N3 Na4 Ru1 (space group Cc)
functional: HSE06 hybrid DFT
calculated Eg: 1.75 eV